Computed values

With PBEsol, we obtain for P_C in trigonal Nb₄WCN₄ (P3m1, No. 156) (1 in 4) an average DOS within approximately ±0.4 eV of the Fermi level of 0.209 states/eV per atom.
Calculations on a neutral Zr vacancy (site 2 of 3) in HfZr2N3 (P2/m) (24-atom cell) with PBE yield an average DOS within approximately ±0.4 eV of the Fermi level of 0.266 states/eV per atom.